Calculated properties

ZnSnP2 (100) (I-42d)/ZnS (100) (F-43m), coincidence cell 2 by r2SCAN+rVV10 (remark: not checked against measurements) → valence offset (film less substrate) 1.41 eV, conduction offset (film less substrate) -0.01 eV
BaTiO3 (11-20) (R3m)/Sr2SnS4 (010) (Ama2) by r2SCAN+rVV10 with HSE06 band edges → valence offset (film less substrate) -1.81 eV, conduction offset (film less substrate) -1.73 eV